Crystal & Symmetry & Case & Theory & Remark & Result \\
\hline
monoclinic zirconia & - & substitutional Cl on the O site neighboring substitutional Sr on the Zr site, charge -2, spin 1/2, on the O site with 3 Zr at a mean 2.09 Å, about C1 symmetry, nucleus: Zr with 7 O at 2.05 to 2.27 Å, 5.57 Å from the atom with the most spin & PBEsol on HSE06 geometries & not checked against measurements & quadrupole interaction constant eQV_zz/h for zirconium-91 -25.5 MHz \\
ordered Hf0.5Zr0.5O2 & Pc & substitutional Mg on the Hf site neighboring an O monovacancy, polar orthorhombic phase, Hf and Zr in alternate (001) planes, charge -1, spin 1/2, on the O site with 2 Hf and 1 Zr at a mean 2.11 Å, about C1 symmetry, nucleus: Zr with 7 O at 2.04 to 2.28 Å, 3.54 Å from the atom with the most spin & hybrid DFT (HSE06) & - & quadrupole interaction constant eQV_zz/h for zirconium-91 22.7 MHz; EFG asymmetry parameter η 0.23; local spin population from Voronoi analysis 0.008 electrons; local s-channel spin population (PAW-sphere projection) 0.002 electrons; atomic d spin population ρd (PAW sphere) 0.005 electrons \\